Calculated properties

formula & space group & functional & result & measured \\
\hline
Bi$_2$Th$_3$O$_7$Se$_2$ & P4/nmm & r²SCAN+rVV10 & volume per atom 17.8 Å³ per atom & - \\
potassium dihydrogen phosphate & Fdd2 & r²SCAN & density ρ 2.33 g/cm³; ΔE vs. competing phases -23 meV/atom; cohesion energy 4.50 eV per atom & KH2PO4 (tetragonal, I-42d): density = 2.388 g/cm³ (298 K) \\
NaZnB2O4F & P21 & r²SCAN+rVV10 & volume per atom 11.1 Å³ per atom & - \\
Ga$_4$Hf$_3$O$_{12}$ & R3 & r²SCAN & density ρ 8.21 g/cm³; ΔE vs. competing phases 115 meV/atom; cohesion energy 6.18 eV per atom & - \\